DFT results

At the r²SCAN+rVV10//rev-vdW-DF2 level, the reaction IrCl(CO)3(g) → Ir(s) + 3/2 C(s) + 3/2 CO2(g) + 1/2 Cl2(g) (remark: this method missed its lab check, putting depositions too far uphill) shows an electronic energy change of the reaction, ΔE of -1.00 eV, a thermodynamic driving force as ΔG of reaction at 200 °C, each gas at 1 bar of -1.25 eV, a thermodynamic driving force as ΔG of reaction at 300 °C, each gas at 1 bar of -1.30 eV and a thermodynamic driving force as ΔG of reaction at 400 °C, each gas at 1 bar of -1.35 eV.
According to scalar-relativistic Hartree-Fock, the S + Bi system (two neutral atoms in free space) (lowest-energy state found, with respect to the isolated atoms) (remark: not checked against measurements) has an interaction energy at a separation of 0.7 Å of 668.6 eV, an interaction energy at a separation of 0.8 Å of 409.6 eV and an interaction energy at a separation of 0.9 Å of 258.7 eV.
At the r²SCAN + defect scattering theory level, Cu_Al in niobium trialuminide (Al3Nb) in I4/mmm (Al 2b site, D0_22 structure) (remark: not checked against measurements; only the initial slope, as a whole at.% may add far less; may not be converged with the cell's size) shows a direction-averaged residual resistivity per atomic percent in the dilute limit of 95.9 μΩ cm per at.%, an a-axis residual resistivity per atomic percent in the dilute limit of 87.5 μΩ cm per at.% and a residual resistivity increase per at.% of defects along [001], dilute limit of 113 μΩ cm per at.%.
At the r²SCAN+rVV10 level, the 10-cation-layer rutile (P42/mnm) TiO2(001) slab in vacuum (2×2 supercell, 2 H2O adsorbed on each surface per 84 Å² cell) (remark: not checked against measurements) shows a layer-resolved ECoN averaged over both slab faces, cation layer 1 from the surface of 4.3, a layer-resolved ECoN averaged over both slab faces, cation layer 2 from the surface of 4.5, a layer-resolved ECoN averaged over both slab faces, cation layer 3 from the surface of 5.5, a layer-resolved ECoN averaged over both slab faces, cation layer 4 from the surface of 5.6 and a layer-resolved ECoN averaged over both slab faces, cation layer 5 from the surface of 5.8.
According to RPBE on r²SCAN geometries, vacancy-mediated iridium self-diffusion in iridium oxide (IrO2) in P4_2/mnm (diffusion of the material's own atoms) (remark: not checked against measurements; a lower path may be missing; activation energies built on it missed their lab check) has a 3D migration barrier of 4.06 eV.
At the r2SCAN level, the 13 O atoms (those within 4 Å of the defect) at an O vacancy holding one H (charge +1; as H on metal; the missing O was bonded to 3 Ga; nearest metals Ga at 1.7 Å, Ga at 2.5 Å, Ga at 2.6 Å, Ga at 3.6 Å and Ga at 3.6 Å) in amorphous Ga2O3 (remark: not checked against measurements; a learned potential made the glass; includes a lasting rearrangement of the glass; without the cell's charged background, about 0.2 eV higher per unit of positive charge) shows a mean initial-state O 1s core-level shift (CLS) in binding energy vs. the same atoms without the defect of -0.02 eV.
At the RPBE//r²SCAN+rVV10 level, the reaction SiH2Cl2(g) → SiHCl2* + H* (dissociative adsorption) at two neighbouring top atoms (bare Si and bare Si) on otherwise H-covered Si(111) (1.15 nm² cell) (remark: r2SCAN+rVV10 missed its lab check on barriers) shows an activation barrier relative to the adsorbed state of 0.12 eV, a TS energy vs. separated reactants of 0.29 eV, a reverse activation energy of 2.15 eV and a ΔE‡_overall, largest rise from any state to a subsequent one of 0.29 eV.
According to transition-state theory on rev-vdW-DF2//r²SCAN+rVV10 (no better than guessing on published processes), the initial uptake of HfCl4 after the inhibitor isopropanol (100 Pa; a full layer wherever it stays) on bare W(110) versus amorphous Si3N4 with 4.3 NH2 and 4.3 NH per nm² (precursor at 10 Pa) (remark: this method missed its lab check on sticking probabilities; first steps on ideal surfaces, not a film's selectivity; one patch of a glass that a learned potential made; the limits are for a further step that takes 1 s or no time; the slab has a lower form; this approach missed its lab check on selectivity; uptake on Si3N4 is rough; uptake on W(110) is rough) has a lower bound on the uptake rate on W(110) relative to that on Si3N4 at 350 °C, as log10 of -12.6 and an upper bound on log10 of the uptake-rate ratio, W(110) to Si3N4, at 350 °C of -11.3.
At the r²SCAN on r²SCAN+rVV10 geometries level, reacted HfI4 (split into HfI3 (on F) and I (on Hf)) on fluorinated monoclinic HfO2(-111) surface (18.3 F/nm²) (adsorbed at an areal density of 0.76/nm²) (remark: the surface is metastable, as it has a lower form; other products may be lower) shows a ΔE_vac relative to the adsorbate-free surface of 0.38 eV.
According to rev-vdW-DF2, MoOCl4 bound to the (001) face of β-Mo2N terminated by both molybdenum and nitrogen (remark: some starts fell apart, so it may be short-lived) has a minimum Mo-Mo bond length between adsorbate and surface of 2.87 Å, a minimum adsorbate–surface Cl–Mo distance of 2.42 Å, a minimum adsorbate–surface O–Mo distance of 2.00 Å, a longest Mo-Cl bond length in the adsorbate of 2.58 Å and an adsorbate Mo–O bond length of 1.81 Å.
At the B2GP-PLYP-D3(BJ)//ωB97X-D3(BJ) level, gas-phase NCO⁺ formation via e⁻ + TeCl(NCO) → TeCl + NCO⁺ + 2e⁻ (remark: not checked against measurements) shows an E_th (thermochemical, 0 K) of 14.28 eV.
At the scalar-relativistic CCSD(T) level, an isolated pair of neutral P and Kr atoms (lowest electronic state found, relative to the separate atoms) (remark: not checked against measurements) shows an interaction energy at a separation of 1.8 Å of 5.769 eV, an interaction energy at a separation of 2 Å of 3.364 eV, an interaction energy at a separation of 2.2 Å of 2.344 eV, an interaction energy at a separation of 2.4 Å of 1.755 eV, an interaction energy at a separation of 2.6 Å of 0.990 eV and an interaction energy at a separation of 2.8 Å of 0.543 eV.